Crystal, Space group, System, Functional, Remark, Result
Cs4Ca2MgZnAs4, I-42m, -, DFT (PBEsol), -, "G_VRH 13.48 GPa; polycrystalline Young's modulus (Hill) 33.64 GPa; max. Γ phonon freq. (computed cell) 265.6 cm^-1; formation energy referenced to the P-4m2 phases of Cs2CaMgAs2 and Cs2CaZnAs2 3.193 meV atom⁻¹; polycrystalline Poisson's ratio ν (Hill average) 0.248; speed of sound (longitudinal, polycrystalline) 3.039 km/s"
Sc2C (discandium carbide), P-3m1, -, rVV10, -, density of states N(E) averaged over approximately EF ± 0.2 eV 0.900 states/eV per atom; ⟨vF⟩ 1.967 10⁵ m/s
RbClF, I4/mmm, on the lattice of CsClF, EV93, -, computed band gap 3.21 eV
AlGa3P2As2, P3m1, at 4 GPa, DFT (r2SCAN), without LO-TO splitting, highest optical phonon frequency at Γ 448 cm^-1